DFT results

* Si dangling bond (Si₂Ge back-bonds) near the interface of HfO2/SiO2 with Si0.75Ge0.25(001) strained to the Si lattice, 0.4 Å into the Si0.75Ge0.25 from interface 1, the upper (001) face of Si0.75Ge0.25 against SiO2, total charge 0, reaction: Si• + H2O → Si-OH + H: LC-ωPBE (remark: one path at one site in one model; the released atom ends up bonded, not free; the start differs between HSE06 and r2SCAN; not checked against measurements) ΔE_IS vs. DB⁰ + H2O(g) -0.02 eV
* near-interface Si dangling bond with two Si and one O back-bonds at SiO2 on Si-strained Si0.75Ge0.25(001), 0.7 Å into the Si0.75Ge0.25 from interface 2, total charge 0, reaction: Si• + H2O → Si-OH + H: HISS (remark: one path at one site in one model; the released atom ends up bonded, not free; an end point may not be fully relaxed; the path dips below its start; not checked against measurements) ΔE_IS vs. DB⁰ + H2O(g) 1.05 eV